First-principles data

A Zn atom (bonded to 4 O; 3.24 Å from the defect) at an O vacancy (charge 0; the missing O was bonded to 2 In, 1 Ga and 1 Zn; nearest metals In at 2.0 Å, In at 2.1 Å, Ga at 2.4 Å, Zn at 2.4 Å and In at 3.2 Å) in InGaZnO4 with an amorphous structure was studied in r2SCAN (remark: not checked against measurements; a learned potential made the glass; with the core hole its sign may differ), where its initial-state ΔBE(Zn 1s) vs. the Zn mean in the defect-free film equals -0.08 eV and its initial-state Zn 1s core-level shift (CLS) from the same atom's binding energy in the pristine structure equals 0.27 eV.